amorphous In-Ga-Zn-O (In:Ga:Zn = 4:1:1), O atom (bonded to 4 In; 3.26 Å from the defect) at an O vacancy (charge 0; the missing O was bonded to 3 In and 1 Zn; nearest metals In at 1.9 Å, In at 2.2 Å, Zn at 2.5 Å, In at 2.6 Å and Ga at 3.2 Å) by HSE06 on r²SCAN geometries (remark: such values missed their lab check; a learned potential made the glass) → NQCC C_Q for ¹⁷O 2.45 MHz
gaseous SnMe2(CF3), name: dimethyl(trifluoromethyl)tin by G0W0@ωB97X-D3(BJ)//ωB97X-D3(BJ) (remark: not checked against measurements) → binding energy of the occupied level numbered 1 from the HOMO, degenerate sets counted once 8.4 eV, binding energy of the occupied level numbered 2 from the HOMO, degenerate sets counted once 10.6 eV, binding energy of the occupied level numbered 3 from the HOMO, degenerate sets counted once 10.6 eV, binding energy of the occupied level numbered 4 from the HOMO, degenerate sets counted once 10.9 eV, binding energy of the occupied level numbered 5 from the HOMO, degenerate sets counted once 11.0 eV, binding energy of the occupied level numbered 6 from the HOMO, degenerate sets counted once 14.4 eV
glassy Ga₂O₃, one triplet O2 molecule by r²SCAN+rVV10 (remark: not checked against measurements; a learned potential made the glass; the search can miss sites where the gas takes an electron or reacts) → energy of solution at the energetically preferred site (w.r.t. the free gas, negative means bound, median of 5 model cells) 0.57 eV, zero-point-corrected solution energy at the lowest-energy site (gas-phase reference, negative when bound, median over 5 cells) 0.62 eV
lone Sn adatom at a step of Mo(110) whose edge runs along a close-packed row by transition-state theory on r²SCAN+rVV10 (remark: this method missed its lab check on barriers; the slab's magnetism may be an artefact) → hopping rate per path along the step edge, at its foot, at 25 °C 200000 s⁻¹, hopping rate per path along the step edge, at its foot, at 100 °C 5e+06 s⁻¹, hopping rate per path along the step edge, at its foot, at 250 °C 2e+08 s⁻¹, hopping rate per path along the step edge, at its foot, at 400 °C 1.5e+09 s⁻¹
second intermediate in the aqueous cleavage of the Si-P bond of Si(OH)3-PH2 (a cluster model of phosphorus-doped silicon) by OH⁻, 3 further explicit waters, etchant at 1 mol/L, associative path; at this point: with the bond broken and a new group on the center by ωB97M-V/SMD//B3LYP-D4 → IAO atomic charge at the Si centre 1.93 e, IAO charge on the leaving P -0.63 e
Ga replacing Al near the interface of an amorphous Al₂O₃ layer on amorphous In₃GaZn₂O₈, at a depth of 0.3 Å in amorphous In₃GaZn₂O₈ from interface 1, 5-fold coordinated by O by TASK (remark: one site in one model; shallow levels aren't counted) → only stable charge state within the gap of amorphous In₃GaZn₂O₈ 0.00 e
ZnF₂ surface with (110) orientation, reaction Zn(OiPr)* + F* → Zn vacancy + ZnF(OiPr)(g) at a top Zn atom (originally bonded to 5 F), periodic surface cell, 1.65 nm² in area by ωB97M-V//r²SCAN+rVV10 (remark: not checked against measurements) → E_des of the etch product 4.50 eV
gas-phase reaction Hf(CH3O)3Cp + SiH3OH → Hf(OSiH3)(CH3O)2Cp + CH3OH, second reactant: a molecular model of a lone silanol, in its smallest model; surface modeled: silica by ωB97X-D3(BJ) → 298 K reaction entropy at 1 bar -2.0 J/(mol K)
gas-phase ligand-exchange reaction HfI₄ + SiH₂Cl₂ → HfHI₃ + SiHCl₂I by transition-state theory with Eckart tunneling on ωB97M-V//ωB97X-D3(BJ) (remark: not checked against measurements) → log10 of the per-collision reaction probability at 100 °C in the high-pressure limit -19.8, log10 of the per-collision reaction probability at 200 °C in the high-pressure limit -16.8, log10 of the per-collision reaction probability at 300 °C in the high-pressure limit -14.8, log10 of the per-collision reaction probability at 400 °C in the high-pressure limit -13.4
4H-carborundum, substitutional Mg impurity at the Si site neighboring C on the Si site (Mg_Si–C_Si), 4H polytype, charge +1, spin 3/2, on the hexagonal site of Si and the quasi-cubic site of Si, about Cs symmetry, nucleus: C with 3 Si at 1.85 to 1.87 Å, with the most spin by DFT-HSE06 → smallest-magnitude principal value of the ¹³C hyperfine tensor 15.2 MHz, intermediate-magnitude principal value of the ¹³C hyperfine tensor 17.8 MHz, ¹³C hyperfine principal value Azz (largest in magnitude) 76.1 MHz, core spin-polarisation contribution to the ¹³C Fermi contact term -24.9 MHz
one adsorbed Mo atom on a (111)-oriented Pt substrate compressed by 1.5% along both in-plane directions by r²SCAN+rVV10 (remark: the program warned about an electronic state) → shortest interatomic distance to Pt at the equilibrium adsorption site (lowest in energy) 2.33 Å, had at the global-minimum site (zero at the clean surface's outermost atom) 1.66 Å, q_Bader at the most stable adsorption site 1.03 e, magnitude of the Hirshfeld atomic spin population N↑ − N↓ of the adatom at the minimum-energy site 0.00 μB, ΔE_hcp-fcc 0.065 eV
I41/amd TiO₂ (anatase) as a freestanding (101) slab 6 cation layers thick, p(2×1), clean surfaces, 1 Hf on Ti sites per 39 Å², dopants one cation layer below the surface by r²SCAN on r²SCAN+rVV10 geometries (remark: the same calculation in r2SCAN+rVV10 missed its lab check) → segregation energy from the film's middle (negative if favorable) -0.043 eV per Hf
substitutional P on the W site in amorphous W₃₆Si₁₄N₅₀, mean value over the sites sampled by RPBE on r²SCAN geometries (remark: not checked against measurements; a learned potential made the glass; some hops don't start from their lowest state; only 2 sites gave a value; sites were chosen for an easy hop of the host's atom) → solute–vacancy binding energy for an adjacent W vacancy (positive = attraction) 0.69 eV, Q − Q_self for the vacancy hop, with W as the self-diffusing atom (barrier difference less binding) -1.09 eV
reaction Rh(acac)(cod)* → Rh(cod)* + acac* on Rh(211) precovered with 11.2 H per nm², 1.78 nm² cell, acac: acetylacetonate, cod: 1,5-cyclooctadiene by harmonic transition-state theory on RPBE//rev-vdW-DF2 (remark: any barrier to entering the layer is left out; only an estimate, as no saddle converged; may be too fast, as any rise to the separated fragments isn't counted) → log10 of the probability of reaction per impinging gas molecule at 300 °C, provided the layer does not block it -18.5
hafnium zirconate (Pc), O monovacancy neighboring a substitutional La impurity at the Zr site (V_O–La_Zr), O site, 1 Hf + 2 Zr neighbours at a mean 2.11 Å, net moment 1 μB at charge 0 and 0 μB at charge -1 by HISS + one-dimensional multiphonon theory with HSE06 coupling (remark: such values missed their lab check badly, and real capture can be far faster) → σn (direct multiphonon, 300 K, q = 0) 1.1e-15 cm²
non-crystalline Ga-Zn oxide of metal composition Ga:Zn = 5:1, O atom (neighbours Ga at 1.88 Å (which has 4 O), Ga at 1.98 Å (4 O), Zn at 2.00 Å (4 O)), quenched, defect-free, sample ID 8, 1 eV broadening applied, energy calibrant: measured ZnO peak by r²SCAN with a full core hole (remark: such values missed their lab check; a learned potential made the glass) → O K-edge absorption onset at a cross section of 0.25 Mb 532.47 eV, spectral centroid Ec of the oxygen K-edge absorption in the range 528 to 548 eV 538.53 eV, O K-edge XAS peak position (1st of 3 peaks) 534.2 eV, O K-edge XAS peak position (peak 2 of 3) 538.5 eV, energy of the 3rd of 3 peaks in the O K-edge XAS spectrum 543.7 eV
clean (100)-oriented TiN surface, Ti atom (in Cl3Ti; bonded to 3 Cl, and to N and Ti of the surface) of the adsorbed product of the step TiCl4 → TiCl3* + Cl*, adsorbed at an areal density of 0.86/nm² by r²SCAN ΔSCF on r²SCAN+rVV10 geometries (remark: not checked against measurements; not fully relaxed in its magnetic state; the product may have lower forms; less sure for a transition metal in a compound) → initial-state Ti 2p3/2 binding energy shift (vs. Ti bound to 4 Cl in gaseous TiCl₄, work function of the adsorbate-free surface added) -3.81 eV
gaseous IrCp(CO)(PF3), name: carbonyl(cyclopentadienyl)(trifluorophosphine)iridium by G0W0@ωB97X-D3(BJ)//ωB97X-D3(BJ) (remark: not checked against measurements) → binding energy of the occupied level numbered 19 from the HOMO, degenerate sets counted once 18.5 eV, binding energy of the occupied level numbered 20 from the HOMO, degenerate sets counted once 18.8 eV, binding energy of the occupied level numbered 21 from the HOMO, degenerate sets counted once 18.9 eV, binding energy of the occupied level numbered 22 from the HOMO, degenerate sets counted once 18.9 eV, binding energy of the occupied level numbered 23 from the HOMO, degenerate sets counted once 19.0 eV, binding energy of the occupied level numbered 24 from the HOMO, degenerate sets counted once 22.3 eV
hexagonal lanthanum sesquioxide (P-3m1), substitutional Hf impurity at the La site neighboring a substitutional F impurity at the O site (Hf_La–F_O), charge -1, spin 1/2, on the O site with 6 La at a mean 2.73 Å, about C1 symmetry, nucleus: O with 4 La at 2.32 to 2.39 Å, 2.37 Å from the atom with the most spin by PBEsol on HSE06 geometries (remark: the cell is far too small for this state) → isotropic ¹⁷O HFCC -0.32 MHz, ¹⁷O anisotropic hfi parameter (A∥ − a)/2 -2.89 MHz, oxygen-17 quadrupole coupling constant (QCC) 0.80 MHz, Voronoi spin population of the atom 0.061 electrons
hydroxylated m-HfO₂(-111) surface (OH coverage: 2.3 nm⁻² terminal, 2.3 nm⁻² bridging), band of the rock of CH2 bonded to Al and C (mixed with the Al-O stretch of OH bonded to Al and Hf; bend of OH bonded to Al and Hf; the higher in wavenumber of 2 such; one mode per cell) at the reacting site after the step O-H* + AlEt3 → O-AlEt2* + C2H6, computational cell 1.3 nm² in area by r²SCAN+rVV10 (remark: the product may have lower forms) → participation of the named motion in the band 25 %
surface dissociation step PF₂* + * → PF* + F* on Co/Si-terminated CoSi₂(110) by harmonic transition-state theory on RPBE//rev-vdW-DF2 → log10(k1/s⁻¹), forward step, T = 200 °C 6.3, log10(k1/s⁻¹), forward step, T = 300 °C 7.5, log10(k1/s⁻¹), forward step, T = 400 °C 8.4, log10 of the reverse rate constant in s⁻¹ at 300 °C, per site at unit coverages 2.0
polar orthorhombic (Pca21) HfO2 with C on 3.12% of the anion sites and compensating vacancies on 3.12% of the O sites, stress-free, Hf32C2O60 cell by r²SCAN+rVV10 → average Born effective charge of Hf 5.13 e, average Born effective charge of O -2.66 e, average Born effective charge of C -2.10 e
a-SiBCN (8 at.% H, Si₂₈B₂₄N₅₄C₈H₁₀ supercell), reaction B-C + HBr → B-Br + H-C of one molecule with one B-C bond, at one 1.57 Å bond picked as typical, with the attacked B bonded to 2 N and 1 C, and the leaving C to 2 B and 2 Si at angles of 108°, 113° and 114° to the bond, at the transition state by r²SCAN+rVV10 (remark: the glass is a bond-switching model; other bonds change too) → atoms-in-molecules (AIM) charge on the B undergoing attack 2.07 e, Bader effective charge of the departing C atom -2.43 e, partial charge (Bader) on the molecule's Br -0.27 e, Bader charge on the transferred H atom 0.03 e
V_Ga near the HfO₂/(0001)-oriented GaN interface, 3.5 Å deep in GaN from interface 1, the Ga-polar (0001) face of GaN in contact with HfO₂, 4-fold N coordinated by DFT-HSE06 (remark: one site in one model) → M_tot (spin) for charge state -1 2 μB, minimum nitrogen–nitrogen separation across the vacancy in the -1 charge state 3.43 Å, maximum Hirshfeld spin moment on a single atom (N), charge state -1 0.74 μB
clean (10-10)-oriented GaN surface, surface Ga atom (bonded to 3 N, and to F of the adsorbate; 0.1 Å below the adsorbate-free surface's top heavy atom; Ga-N 1.83 to 1.93 Å, Ga-adsorbate F 1.98 Å) beside intact adsorbed WF6, adsorbed at an areal density of 1.01/nm² by HSE06 ΔSCF on r²SCAN+rVV10 geometries (remark: its lab check passed, but had no case like this; partly dissociated, with a bond stretched by over 18%) → XPS chemical shift of Ga 2p3/2 from the substrate component 0.58 eV
amorphous SiO₂ with a surface OH density of 4.1 nm⁻², band of the O-H stretch of hydrogen-bonded OH bonded to Si (the lower in wavenumber of 2 such; one mode per cell) at the reacting site before the step O-H* + SiMe3(NEt2) → O-SiMe2(NEt2)* + CH4, computational cell 1.5 nm² in area by DFT-PBEsol (remark: one small patch, and a learned potential made the glass) → avg. bond length (stretching bonds) 1.000 Å
non-crystalline In₂O₃, O atom (bonded to 4 In; 3.12 Å from the defect) at an O vacancy (charge +2; the missing O was bonded to 3 In; nearest metals In at 2.3 Å, In at 2.3 Å, In at 2.6 Å, In at 3.0 Å and In at 3.5 Å) by DFT-r2SCAN (remark: not checked against measurements; a learned potential made the glass; includes a lasting rearrangement of the glass; without the cell's charged background, about 0.2 eV higher per unit of positive charge; with the core hole its sign may differ) → O 1s binding energy shift in the initial-state approximation, relative to the O mean in the pristine film 0.28 eV, initial-state O 1s core-level shift (CLS) from the same atom's binding energy in the pristine structure -0.02 eV
niobium subnitride (P-31m), F bound to the Nb vacancy, F with 3 Nb and 3 N neighbors, incl. Nb vacancy formation, μ_F from HF with H₂ as product, μ_Nb from pure Nb by PBEsol on rescaled r²SCAN geometries (remark: not checked against measurements) → heat of solution without zero-point correction 3.06 eV, dissolution energy with r2SCAN zero-point correction 3.01 eV
amorphous In-Ga oxide (In:Ga = 1:5), Ga atom (bonded to 5 O; 3.45 Å from the defect) at an O vacancy (charge +2; the missing O was bonded to 3 Ga; nearest metals Ga at 2.1 Å, Ga at 2.5 Å, Ga at 2.8 Å, Ga at 3.1 Å and Ga at 3.2 Å) by DFT-r2SCAN (remark: not checked against measurements; a learned potential made the glass; without the cell's charged background, about 0.2 eV higher per unit of positive charge; with the core hole its sign may differ) → Ga 1s binding energy shift in the initial-state approximation, relative to the Ga mean in the pristine film 0.21 eV, initial-state Ga 1s core-level shift (CLS) from the same atom's binding energy in the pristine structure 0.07 eV
zirconium disilicide (Cmcm), Ni interstitial (Niᵢ) by PBEsol on r²SCAN geometries (remark: not checked against measurements) → heat of solution of Ni from bulk nickel -1.08 eV
gas-phase dissociative ionization e⁻ + FeCpCl → FeCl + Cp⁺ + 2 e⁻ by CCSD(T)//ωB97X-D3(BJ) (remark: not checked against measurements; a ground state's spin is unsure) → 0 K thermochemical threshold energy 12.42 eV
freestanding ZrO₂ membrane with (-111) faces and 6 cation layers, derived from the monoclinic P21/c polymorph, bare, defects per 44 Å²: 1 Ca on Zr and 1 V_O, dopant position: cation layer 2 (surface = 1) by r²SCAN+rVV10 (remark: this method missed its lab check; includes a move of the O vacancy to the surface) → E_seg(Ca) vs. slab center, negative means segregation is favored -1.023 eV per Ca